WP2 (C2/m), +3% uniaxial strain along [010] by PET-MAD-S 1.6 (machine-learned potential) → total energy per atom referenced to zero strain 8.649 meV atom⁻¹, axial stress under uniaxial loading (tensile positive) 5.829 GPa